DFT results

When CsAcTeSe (space group R3m) ([11-20] axis strained uniaxially by +0.5%) is calculated with DFT-r2SCAN, the calculated min. direct gap is 2.663 eV.
When WMo3S6Te2 (space group P3m1) (+1.2% equibiaxial strain in (0001)) is calculated with rVV10, the E(ε) − E(0) is 3.967 meV/atom and the average in-plane stress (tensile positive) is 2.544 GPa.